Calculated properties

* TaNi14Sn (P4/mmm): r2SCAN meta-GGA occupation n_5p per Sn atom 3.1, EF-referenced center of mass of the occupied Sn 5p partial DOS -4.87 eV